{"formula": "thermal ALD of Co on Co(0001) from Co(N,N′-dimethylacetamidinate)2, then Zn(C2H5)2", "case": "doses: 10 Pa for 2 s then 100 Pa for 10 s, with 5 s purges, Me-amd: N,N'-dimethylacetamidinate", "xc": "a mean-field microkinetic model on r2SCAN+rVV10//rev-vdW-DF2 (worse than guessing on published processes)", "remark": "this model missed its lab check; the model has no sink for the precursor's carbon, so any that stays limits growth; the precursor may be bound too weakly, as this method favours another spin; saturation is unsure, as dense layers rebuild the surface; the cycles deposit an excess of the co-reactant's metal, with solid C favoured; the co-reactant alone keeps depositing its own metal; the outcome rests on a by-product's vapour pressure, which is very unsure", "net Co loading per cycle at T = 200 °C [atoms/nm²]": 0.00, "net Co loading per cycle at T = 300 °C [atoms/nm²]": 0.019, "net Co loading per cycle at T = 400 °C [atoms/nm²]": 0.013}